Computed values

compound, system, functional, remark, ground-state partial charge on nitrogen from Bader analysis [e], N Bader charge variation ΔQ with respect to the perfect lattice [e]
hexagonal gallium mononitride, "In_Ga–V_N pair, charge +1, atom: N with 3 Ga at 1.92 to 1.94 Å and 1 In at 2.16 Å, 2.2 Å from the defect", r2SCAN, the vacancy's electrons may be shared out unevenly, -1.59, 0.02